{"compound": "ScPt2Ni", "space_group": "I4/mmm", "method": "PBEsol+SOC", "electronic density of states near the Fermi level (within about 0.2 eV) [states/eV per atom]": 1.097, "largest atomic spin magnetic moment [μ_B]": 0.371, "maximum absolute site-resolved orbital moment m_orb [μ_B]": 0.031}
{"compound": "hexagonal UFe3B2", "space_group": "#191", "system": "ε_biax = +3% in the (0001) plane", "method": "r2SCAN meta-GGA", "electronic density of states near the Fermi level (within about 0.2 eV) [states/eV per atom]": 0.590, "energy difference ΔE with respect to the unstrained lattice [meV atom⁻¹]": 32.11, "average in-plane normal stress (+ tensile, − compressive) [GPa]": 15.39}